Computed values

P-doped 2H-WS2 (P63/mmc) with 1% of S sites substituted (3.7×10²⁰ cm⁻³), layered bulk, neutral dopants in a periodic supercell, undoped r2SCAN+rVV10 lattice parameters, without SOC
functional: r²SCAN on r²SCAN+rVV10 geometries
remark: not checked against measurements
energy of the conduction valley at 0.25 of the way from K to H relative to the band edge (undoped host): 0.169 eV
change on doping in the energy of the conduction valley at 0.25 of the way from K to H relative to the band edge: -0.003 eV

P-doped 2H-MoSe2 (P63/mmc) with 1.56% of Se sites substituted (5.0×10²⁰ cm⁻³), layered bulk, neutral dopants in a periodic supercell, undoped r2SCAN+rVV10 lattice parameters, without SOC
functional: LAK on r²SCAN+rVV10 geometries
remark: not checked against measurements
energy of the conduction valley at 0.25 of the way from K to H relative to the band edge (undoped host): 0.172 eV
change on doping in the energy of the conduction valley at 0.25 of the way from K to H relative to the band edge: -0.015 eV
depth of the valence valley at K below the valence band edge (undoped host): 0.315 eV
change on doping in the depth of the valence valley at K below the valence band edge: 0.033 eV

Nb-doped 2H-WS2 (P63/mmc) with 4.17% of W sites substituted (7.7×10²⁰ cm⁻³), layered bulk, neutral dopants in a periodic supercell, undoped r2SCAN+rVV10 lattice parameters, without SOC
functional: HSE06 on r²SCAN+rVV10 geometries
remark: not checked against measurements
energy of the conduction valley at 0.25 of the way from K to H relative to the band edge (undoped host): 0.122 eV
change on doping in the energy of the conduction valley at 0.25 of the way from K to H relative to the band edge: 0.019 eV

Re-doped 2H-WSe2 (P63/mmc) with 4.17% of W sites substituted (6.7×10²⁰ cm⁻³), bulk layered crystal, periodic array of neutral dopants, at the undoped r2SCAN+rVV10 lattice, site symmetry mm2, no spin-orbit coupling
functional: r²SCAN on r²SCAN+rVV10 geometries
remark: not checked against measurements; another form is close in energy, and other methods may prefer it
energy of the conduction valley at 0.25 of the way from K to H relative to the band edge (undoped host): 0.255 eV
change on doping in the energy of the conduction valley at 0.25 of the way from K to H relative to the band edge: 0.009 eV
depth of the valence valley at K below the valence band edge (undoped host): 0.225 eV
change on doping in the depth of the valence valley at K below the valence band edge: -0.013 eV

2H-WS2 (P63/mmc) with N on 2.08% of the S sites (7.7×10²⁰ cm⁻³), bulk layered crystal, periodic array of neutral dopants, at the undoped r2SCAN+rVV10 lattice, no spin-orbit coupling
functional: LAK on r²SCAN+rVV10 geometries
remark: not checked against measurements
energy of the conduction valley at 0.25 of the way from K to H relative to the band edge (undoped host): 0.164 eV
change on doping in the energy of the conduction valley at 0.25 of the way from K to H relative to the band edge: -0.086 eV

2H-WS2 (P63/mmc) with Cl on 6.25% of the S sites (2.3×10²¹ cm⁻³), bulk layered crystal, periodic array of neutral dopants, at the undoped r2SCAN+rVV10 lattice, no spin-orbit coupling
functional: r²SCAN on r²SCAN+rVV10 geometries
remark: not checked against measurements
energy of the conduction valley at 0.25 of the way from K to H relative to the band edge (undoped host): 0.168 eV
change on doping in the energy of the conduction valley at 0.25 of the way from K to H relative to the band edge: 0.199 eV

As-doped 2H-WS2 (P63/mmc) with 1% of S sites substituted (3.7×10²⁰ cm⁻³), layered bulk, neutral dopants in a periodic supercell, undoped r2SCAN+rVV10 lattice parameters, without SOC
functional: LAK on r²SCAN+rVV10 geometries
remark: not checked against measurements
energy of the conduction valley at 0.25 of the way from K to H relative to the band edge (undoped host): 0.163 eV
change on doping in the energy of the conduction valley at 0.25 of the way from K to H relative to the band edge: 0.006 eV

2H-WS2 (P63/mmc) with Nb on 12.5% of the W sites (2.3×10²¹ cm⁻³), bulk layered crystal, periodic array of neutral dopants, at the undoped r2SCAN+rVV10 lattice, no spin-orbit coupling
functional: LAK on r²SCAN+rVV10 geometries
remark: not checked against measurements
energy of the conduction valley at 0.25 of the way from K to H relative to the band edge (undoped host): 0.162 eV

Br-doped 2H-MoSe2 (P63/mmc, 6.25% of Se sites substituted, 2.0×10²¹ cm⁻³), layered bulk, neutral dopants in a periodic supercell, undoped r2SCAN+rVV10 lattice parameters, without SOC
functional: LAK on r²SCAN+rVV10 geometries
remark: not checked against measurements; its carriers are neither clearly free nor bound
energy of the conduction valley at 0.25 of the way from K to H relative to the band edge (undoped host): 0.172 eV
depth of the valence valley at K below the valence band edge (undoped host): 0.315 eV
change on doping in the depth of the valence valley at K below the valence band edge: -0.040 eV

Ta-doped 2H-WSe2 (P63/mmc, 12.5% of W sites substituted, 2.0×10²¹ cm⁻³), layered bulk, neutral dopants in a periodic supercell, undoped r2SCAN+rVV10 lattice parameters, without SOC
functional: TASK on r²SCAN+rVV10 geometries
remark: not checked against measurements
energy of the conduction valley at 0.25 of the way from K to H relative to the band edge (undoped host): 0.096 eV
change on doping in the energy of the conduction valley at 0.25 of the way from K to H relative to the band edge: 0.061 eV
depth of the valence valley at K below the valence band edge (undoped host): 0.222 eV
change on doping in the depth of the valence valley at K below the valence band edge: 0.069 eV

2H-WSe2 (P63/mmc) with P on 6.25% of the Se sites (2.0×10²¹ cm⁻³), bulk layered crystal, periodic array of neutral dopants, at the undoped r2SCAN+rVV10 lattice, no spin-orbit coupling
functional: TASK on r²SCAN+rVV10 geometries
remark: not checked against measurements
energy of the conduction valley at 0.25 of the way from K to H relative to the band edge (undoped host): 0.096 eV
change on doping in the energy of the conduction valley at 0.25 of the way from K to H relative to the band edge: -0.059 eV
depth of the valence valley at K below the valence band edge (undoped host): 0.222 eV
change on doping in the depth of the valence valley at K below the valence band edge: 0.303 eV

V-doped 2H-WSe2 (P63/mmc) with 3.12% of W sites substituted (5.0×10²⁰ cm⁻³), layered bulk, neutral dopants in a periodic supercell, undoped r2SCAN+rVV10 lattice parameters, without SOC
functional: TASK on r²SCAN+rVV10 geometries
remark: not checked against measurements
energy of the conduction valley at 0.25 of the way from K to H relative to the band edge (undoped host): 0.096 eV
change on doping in the energy of the conduction valley at 0.25 of the way from K to H relative to the band edge: -0.020 eV
depth of the valence valley at K below the valence band edge (undoped host): 0.222 eV
change on doping in the depth of the valence valley at K below the valence band edge: -0.040 eV

Ta-doped 2H-MoSe2 (P63/mmc, 12.5% of Mo sites substituted, 2.0×10²¹ cm⁻³), layered bulk, neutral dopants in a periodic supercell, undoped r2SCAN+rVV10 lattice parameters, without SOC
functional: TASK on r²SCAN+rVV10 geometries
remark: not checked against measurements
energy of the conduction valley at 0.25 of the way from K to H relative to the band edge (undoped host): 0.032 eV
change on doping in the energy of the conduction valley at 0.25 of the way from K to H relative to the band edge: 0.040 eV
depth of the valence valley at K below the valence band edge (undoped host): 0.330 eV
change on doping in the depth of the valence valley at K below the valence band edge: 0.055 eV

2H-WS2 (P63/mmc) with N on 1.56% of the S sites (5.7×10²⁰ cm⁻³), bulk layered crystal, periodic array of neutral dopants, at the undoped r2SCAN+rVV10 lattice, no spin-orbit coupling
functional: r²SCAN on r²SCAN+rVV10 geometries
remark: not checked against measurements
energy of the conduction valley at 0.25 of the way from K to H relative to the band edge (undoped host): 0.169 eV
change on doping in the energy of the conduction valley at 0.25 of the way from K to H relative to the band edge: -0.069 eV

Nb-doped 2H-WS2 (P63/mmc) with 3.12% of W sites substituted (5.7×10²⁰ cm⁻³), layered bulk, neutral dopants in a periodic supercell, undoped r2SCAN+rVV10 lattice parameters, without SOC
functional: HSE06 on r²SCAN+rVV10 geometries
remark: not checked against measurements
energy of the conduction valley at 0.25 of the way from K to H relative to the band edge (undoped host): 0.119 eV
change on doping in the energy of the conduction valley at 0.25 of the way from K to H relative to the band edge: 0.016 eV

2H-MoSe2 (P63/mmc) with As on 1.56% of the Se sites (5.0×10²⁰ cm⁻³), bulk layered crystal, periodic array of neutral dopants, at the undoped r2SCAN+rVV10 lattice, no spin-orbit coupling
functional: LAK on r²SCAN+rVV10 geometries
remark: not checked against measurements
energy of the conduction valley at 0.25 of the way from K to H relative to the band edge (undoped host): 0.172 eV
change on doping in the energy of the conduction valley at 0.25 of the way from K to H relative to the band edge: -0.001 eV
depth of the valence valley at K below the valence band edge (undoped host): 0.315 eV
change on doping in the depth of the valence valley at K below the valence band edge: -0.025 eV

As-doped 2H-MoSe2 (P63/mmc) with 1% of Se sites substituted (3.2×10²⁰ cm⁻³), layered bulk, neutral dopants in a periodic supercell, undoped r2SCAN+rVV10 lattice parameters, without SOC
functional: LAK on r²SCAN+rVV10 geometries
remark: not checked against measurements
energy of the conduction valley at 0.25 of the way from K to H relative to the band edge (undoped host): 0.172 eV
change on doping in the energy of the conduction valley at 0.25 of the way from K to H relative to the band edge: -0.002 eV
depth of the valence valley at K below the valence band edge (undoped host): 0.315 eV
change on doping in the depth of the valence valley at K below the valence band edge: -0.015 eV

2H-WSe2 (P63/mmc) with As on 1.56% of the Se sites (5.0×10²⁰ cm⁻³), bulk layered crystal, periodic array of neutral dopants, at the undoped r2SCAN+rVV10 lattice, no spin-orbit coupling
functional: LAK on r²SCAN+rVV10 geometries
remark: not checked against measurements
energy of the conduction valley at 0.25 of the way from K to H relative to the band edge (undoped host): 0.263 eV
change on doping in the energy of the conduction valley at 0.25 of the way from K to H relative to the band edge: -0.001 eV
depth of the valence valley at K below the valence band edge (undoped host): 0.223 eV
change on doping in the depth of the valence valley at K below the valence band edge: -0.020 eV

2H-WSe2 (P63/mmc) with Ta on 4.17% of the W sites (6.7×10²⁰ cm⁻³), bulk layered crystal, periodic array of neutral dopants, at the undoped r2SCAN+rVV10 lattice, no spin-orbit coupling
functional: LAK on r²SCAN+rVV10 geometries
remark: not checked against measurements
energy of the conduction valley at 0.25 of the way from K to H relative to the band edge (undoped host): 0.262 eV
change on doping in the energy of the conduction valley at 0.25 of the way from K to H relative to the band edge: 0.021 eV
depth of the valence valley at K below the valence band edge (undoped host): 0.222 eV
change on doping in the depth of the valence valley at K below the valence band edge: -0.040 eV

N-doped 2H-MoSe2 (P63/mmc) with 2.08% of Se sites substituted (6.7×10²⁰ cm⁻³), layered bulk, neutral dopants in a periodic supercell, undoped r2SCAN+rVV10 lattice parameters, without SOC
functional: TASK on r²SCAN+rVV10 geometries
remark: not checked against measurements; its carriers are neither clearly free nor bound
energy of the conduction valley at 0.25 of the way from K to H relative to the band edge (undoped host): 0.033 eV
change on doping in the energy of the conduction valley at 0.25 of the way from K to H relative to the band edge: -0.102 eV
depth of the valence valley at K below the valence band edge (undoped host): 0.329 eV